Simulation summary

## rhombohedral CdPb2S5Sn2 [No. 166], biaxially strained by +1.5% in the (0001) plane, cell otherwise fixed
r²SCANh results
calculated direct band gap: 0.863 eV
strain energy per atom: 4.774 meV per atom
mean in-plane stress (negative in compression): 2.024 GPa

## rhombohedral ordered RbAu3Si0.5Ge0.5 [No. 160]
PET-OMat-S (machine-learned potential) results
enthalpy of formation: -0.3 eV per atom